HSE06 run on α-quartz silica, (C_O + Al_Si) complex, in its lowest form at each charge (remark: depends on the cell's size; not checked against measurements) finished: relaxation volume (charge +1, Fermi level at the valence band top) = -3.5 Å³, relaxation volume (charge +1, Fermi level at the conduction band bottom) = 13.4 Å³, slope of the formation energy with tensile biaxial strain in the (001) plane (charge +1, Fermi level at the valence band top) = -50 meV/%, slope of the formation energy with tensile strain under uniaxial stress along [100] (charge +1, Fermi level at the valence band top, minimum over orientations) = -107 meV/%, slope of the formation energy with tensile strain under uniaxial stress along [100] (charge +1, Fermi level at the valence band top, maximum over orientations) = 74 meV/%
r2SCAN run on alpha-gallium nitride, (F_i + Be_Ga) complex, in its lowest form at each charge (remark: the pair may not be bound; not checked against measurements) finished: relaxation volume (charge -2, Fermi level at the valence band top) = 5.5 Å³, relaxation volume (charge -2, Fermi level at the conduction band bottom) = -5.9 Å³, slope of the formation energy with tensile biaxial strain in the (001) plane (charge -2, Fermi level at the valence band top) = 81 meV/%, slope of the formation energy with tensile strain under uniaxial stress along [100] (charge -2, Fermi level at the valence band top, minimum over orientations) = 16 meV/%, slope of the formation energy with tensile strain under uniaxial stress along [100] (charge -2, Fermi level at the valence band top, maximum over orientations) = 33 meV/%